Calculated properties

Q: What does HSE06 hybrid DFT give for monoclinic AgCoSeS (space group Cm) (remark: doubtful: the cell and its end members may not have kept one structure)?
A: The alloy formation enthalpy from the R-3m parent compounds AgCoS2 and AgCoSe2 is 4.634 meV/atom.

Task: estimate the HSE06 hybrid DFT result for monoclinic Ag3Co3Se5S (space group Cm) (remark: doubtful: the cell and its end members may not have kept one structure).
Answer: alloy formation enthalpy from the R-3m parent compounds AgCoS2 and AgCoSe2 6.143 meV/atom